Simulation summary

Q: What does HSE06 on r²SCAN+rVV10 geometries give for a monolayer of Ga2SSe2 adopting the α-In2Se3 structure, layer sequence Se–Ga–Se–Ga–S from top to bottom (relaxed starting from the polar arrangement, bottom metal 4-fold, top metal 6-fold coordinated) (remark: not checked against measurements)?
A: The calculated bandgap is 1.5 eV.

Q: What does hybrid DFT (HSE06) give for Pca2₁ ZrO2 with Y on 6.25% and Mo on 3.12% of the cation sites (cell and ions relaxed to zero stress, single Zr29Y2MoO64 SQS cell) (remark: not checked against measurements)?
A: The calculated bandgap (counting any defect levels) is 3.5 eV.

Q: What does rev-vdW-DF2 give for a PtSSe (S-Pt-Se from the bottom) on SnS2 bilayer in AbC AbC stacking (stacking sequence read from the bottom up, capital letters denote anions, lattice-matched by strain) (remark: not checked against measurements)?
A: The calculated bandgap is 0.7 eV.

Task: estimate the HSE06 on r²SCAN+rVV10 geometries result for polar orthorhombic (Pca21) Hf0.5Zr0.5O2 with Ge on 3.12% of the cation sites and Ti on 3.12% of the cation sites (stress-free, one quasi-random Hf15Zr15GeTiO64 cell, uniform polarization reversal with the polar and spacer layers swapping roles) (remark: another path to the same state is lower).
Answer: calculated bandgap (at the transition state) 5.2 eV

Q: What does HSE06 on r²SCAN+rVV10 geometries give for Sn-alloyed polar Pca2₁ ZrO2 with Sn on 6.25% of cation sites (uniform cation-plane-crossing switching path through Pbcm (oxygen crosses), (001) film, ε_biax = 0%, one quasirandom Zr30Sn2O64 cell)?
A: The calculated bandgap (at the transition state) is 5.3 eV.

Task: estimate the DFT (LDA) result for layered hexagonal (held flat) ZnO with Ca on 8.33% of the cation sites (clamped to the wurtzite phase's (0001) plane at +1% biaxial strain, one quasi-random Zn44Ca4O48 cell) (remark: the same calculation in HSE06 missed its lab check).
Answer: calculated bandgap (counting any defect levels) 1.4 eV

Q: What does HSE06 on r²SCAN+rVV10 geometries give for the polar Pca2₁ phase of HfO2 with 12.5 cat.% Y and compensating vacancies on 3.12% of O sites (coherent with the (001) plane of the polar phase at 0% biaxial strain, in its own most stable orientation, one SQS supercell (Hf28Y4O62)) (remark: not checked against measurements)?
A: The calculated bandgap (counting any defect levels) is 5.4 eV.

Q: What does DFT (PBEsol) give for HfO2 with the monoclinic P21/c structure and dual cation substitution by Ba (6.25%) and W (6.25%) (cell and ions relaxed to zero stress, single Hf28Ba2W2O64 SQS cell) (remark: not checked against measurements)?
A: The calculated bandgap (counting any defect levels) is 2.5 eV.

Task: estimate the HSE06 on r²SCAN+rVV10 geometries result for polar orthorhombic (Pca21) ZrO2 with S on 1.56% of the anion sites (homogeneous switching via polar/spacer layer exchange, stress-free Zr32O63S cell) (remark: the band's highest image may be no saddle).
Answer: calculated bandgap (at the transition state) 4.9 eV

Task: estimate the r²SCAN+rVV10 result for (Li, Ta) co-doped layered hexagonal GaN with 8.33% Li and 8.33% Ta on the cation sites, layers held flat (cell and ions relaxed to zero stress, single Ga40Li4Ta4N48 SQS cell) (remark: the same calculation in HSE06 missed its lab check).
Answer: calculated bandgap (counting any defect levels) 1.5 eV

Q: What does HSE06 on r²SCAN+rVV10 geometries give for orthorhombic antipolar HfO2 (space group No. 61, Pbca) containing calcium on 6.25% of its cation sites and charge-balancing oxygen vacancies on 3.12% of its O sites (coherent with the (001) plane of the polar phase at -2% biaxial strain, in its own most stable orientation, one SQS supercell (Hf30Ca2O62)) (remark: not checked against measurements)?
A: The calculated bandgap (counting any defect levels) is 5.3 eV.

Task: estimate the HSE06 on r²SCAN+rVV10 geometries result for wurtzite GaN with Zn on 8.33% of the cation sites and Hf on 8.33% of the cation sites ((0001) film at 0% biaxial strain, one quasi-random Ga40Zn4Hf4N48 cell, lowest unconstrained path found for polarization reversal in 48 formula units).
Answer: calculated bandgap (at the transition state) 2.8 eV

Task: estimate the HSE06 on r²SCAN+rVV10 geometries result for polar orthorhombic (Pca21) Hf0.75Zr0.25O2 with Gd on 6.25% of the cation sites and compensating vacancies on 1.56% of the O sites (stress-free, one quasi-random Hf23Zr7Gd2O63 cell, uniform polarization reversal with oxygen crossing the cation planes, through Pbcm) (remark: 4f levels left out).
Answer: calculated bandgap (at the transition state) 4.9 eV

Task: estimate the HSE06 on r²SCAN+rVV10 geometries result for (Be, Si) co-doped layered hexagonal AlN with 4.17% Be and 4.17% Si on the cation sites, layers held flat (cell and ions relaxed to zero stress, single Al44Be2Si2N48 SQS cell) (remark: this method missed its lab check).
Answer: calculated bandgap (counting any defect levels) 4.6 eV

Task: estimate the HSE06 on r²SCAN+rVV10 geometries result for the polar Pca2₁ phase of Hf0.5Zr0.5O2 with 6.25 cat.% Lu and compensating vacancies on 1.56% of O sites (uniform cation-plane-crossing switching path through Pbcm (oxygen crosses), (111) film, ε_biax = +2%, one quasirandom Hf15Zr15Lu2O63 cell).
Answer: calculated bandgap (at the transition state) 4.9 eV

Task: estimate the HSE06 on r²SCAN+rVV10 geometries result for an SnS-type monolayer of Ge2SSe (Ge and S above, Ge and Se below) (relaxed from a polar start) (remark: not checked against measurements; another form is lower than the polar one).
Answer: calculated bandgap 2.2 eV